Compound	Symmetry	System	Functional	Result	measured
MoN₄Ti₄	I4/m	-	DFT (r2SCAN)	crystal density 6.10 g/cm3; energy relative to competing phases 98 meV/atom; E_coh 6.46 eV atom⁻¹; D(E_F) 0.29 per eV per atom	-
BeOTi₃	Cmcm	-	DFT (r2SCAN)	crystal density 4.53 g/cm3; energy relative to competing phases -2 meV/atom; E_coh 5.43 eV atom⁻¹; D(E_F) 0.70 per eV per atom	-
La₂O₅Sb	P1̄	-	r²SCAN+rVV10	crystal density 6.40 g/cm3; energy relative to competing phases 51 meV/atom; E_coh 6.19 eV atom⁻¹	-
SrLa2CoO6	Cmcm	-	r²SCAN+U	crystal density 5.53 g/cm3; energy relative to competing phases 42 meV/atom	-
Pt₂Se₆SnV	P1̄	-	r²SCAN+rVV10	crystal density 8.00 g/cm3; energy relative to competing phases 159 meV/atom; E_coh 4.15 eV atom⁻¹; D(E_F) 0.05 per eV per atom	-
BaO₅SnZr	P4/nmm	-	DFT (r2SCAN)	crystal density 3.42 g/cm3; energy relative to competing phases 349 meV/atom; E_coh 5.76 eV atom⁻¹	-
Mg4Si2O7(OH)2	Imm2	-	r²SCAN+rVV10	crystal density 2.16 g/cm3; energy relative to competing phases 95 meV/atom; E_coh 5.46 eV atom⁻¹	-
BeGa₂Te₂	P3m1	-	r²SCAN+rVV10	crystal density 5.31 g/cm3; energy relative to competing phases 37 meV/atom; E_coh 3.31 eV atom⁻¹; D(E_F) 0.10 per eV per atom	-
NbSe (niobium monoselenide)	P4/nmm	-	r²SCAN+rVV10	crystal density 7.45 g/cm3; energy relative to competing phases 241 meV/atom; E_coh 5.41 eV atom⁻¹; D(E_F) 0.84 per eV per atom	-
La₂O₆ScTb	P2₁/m	spin polarisation off	r²SCAN+U	crystal density 6.64 g/cm3	-
Li₅N	Pmma	-	DFT (r2SCAN)	crystal density 0.93 g/cm3; energy relative to competing phases 10 meV/atom; E_coh 2.40 eV atom⁻¹; D(E_F) 0.14 per eV per atom	-
ordered In₀.₅Al₀.₅N	Pna2₁	spin polarisation off	r²SCAN+rVV10	crystal density 5.57 g/cm3; E_coh 4.90 eV atom⁻¹	-
IrO₂ (iridium(IV) oxide)	P3̄m1	-	r²SCAN+rVV10	crystal density 10.86 g/cm3; E_coh 5.10 eV atom⁻¹; D(E_F) 0.758 per eV per atom	IrO2 (tetragonal, P42/mnm): density 11.66 g/cm³, cohesive energy 4.6736 eV per atom (0 K)
LaMn₂V	Cmcm	-	DFT (r2SCAN)	crystal density 5.97 g/cm3; energy relative to competing phases 38 meV/atom; E_coh 3.85 eV atom⁻¹; D(E_F) 0.69 per eV per atom	-
BaGe₂ (barium digermanide)	P3̄m1	-	DFT (r2SCAN)	crystal density 5.60 g/cm3; E_coh 3.87 eV atom⁻¹; D(E_F) 0.097 per eV per atom	BaGe2 (orthorhombic BaSi2 type, Pnma): density 5.14 g/cm³
Rh2O3(II)-type aluminum(III) oxide	-	-	DFT (r2SCAN)	crystal density 4.07 g/cm3; energy relative to competing phases 101 meV/atom; E_coh 6.35 eV atom⁻¹	Al2O3 (phase not stated): density 4 g/cm³ (fiber), cohesive energy 6.386 eV per atom (heats of formation)